Formula; Symmetry; System; Functional; Largest lasting moment of a d shell in the paramagnet [μB]; Largest instantaneous moment of a d shell [μB]; Mass enhancement of the quasiparticles
Ni9CdIn2; P-3m1; constrained to the Pt9CdIn2 lattice; PBEsol+DMFT; 0.494; 1.027; 3.310
Co2SnGe2; P-3m1; -; PBEsol+DMFT; 0.135; 1.346; 1.300
Ta2NbCN2; Pm; +4.5% shear strain between [100] and [010]; PBEsol+DMFT; 0.000; 1.607; 1.020
CoNiCu4; P4/mmm; -; PBEsol+DMFT; 1.156; 1.673; 2.970